Formula; Case; Functional; Remark; Result
entrance-channel complex of the gas-phase abstraction reaction Al(N(CH3)2)3 + O -> Al(CH3NCH2)(N(CH3)2)2 + OH; triplet; PW6B95-D3(BJ)//ωB97X-D3(BJ); not checked against measurements; enthalpy minus the summed enthalpies of the isolated reactants, all at 298 K -232.8 kJ/mol
amorphous In-Ga-Zn-O (In:Ga:Zn = 5:1:6); In atom (bonded to 5 O at 2.11 to 2.19 Å), defect-free, quenched sample 5; LAK on r2SCAN geometries; "such values missed their lab check, which had only other elements; a learned potential made the glass"; ¹¹⁵In quadrupolar coupling constant C_Q 182 MHz
diamond(111), with one F on each top C atom; etch step (*C)3CF + F(g) → (*C)2CF2 + *C• (F• breaking the C-C back bond), 0.88 nm² cell; transition-state theory on HSE06-D3(BJ)//r2SCAN+rVV10 with a ωB97M-V cluster correction; "r2SCAN+rVV10 missed its lab check on barriers; semilocal DFT tends to lower or remove radicals' barriers"; "log10 of the pseudo-first-order rate constant in s⁻¹ per free site, from the gas at 1 Torr and 25 °C -100; log10 of the pseudo-first-order rate constant in s⁻¹ per free site, from the gas at 1 Torr and 250 °C -55.4; log10 of the pseudo-first-order rate constant in s⁻¹ per free site, from the gas at 1 Torr and 600 °C -31.6"
hydroxylated β-Ga2O3(010), with 5.8 terminal OH and 5.8 bridging OH per nm²; "O atom (in C2H6GaO3; bonded to 2 O; accepting an H bond from O) of the adsorbed product of the step O-GaMe2* + O3 → O-GaMe(OOOMe)* (earlier: GaMe3 binds at O-H and loses Me as CH4), coverage 0.73 per nm²"; PBEsol ΔSCF on r2SCAN+rVV10 geometries; "its lab check passed, but had no case like this; the product may have lower forms; less sure, as electrons probably drifted into a level that the hole pulls down"; "E_B(O 1s) (adsorbate-free surface E_vac = 0, calibrated to one experimental line) 539.74 eV; binding energy offset of the oxygen 1s photoemission peak from the substrate's own peak 3.97 eV"